Calculated properties

According to r²SCAN, Pt₃Ag (Pmm2) has a density of states within about 0.2 eV of the Fermi level of 1.115 states/eV per atom and a mean Fermi velocity of 3.329 10⁵ m/s.
According to SCAN+rVV10, WFeNi₆ (P4/mmm) has a density of states within about 0.2 eV of the Fermi level of 0.915 states/eV per atom, a spin polarisation near the Fermi level of -12.79 % and a largest spin moment on one atom of 3.275 μB.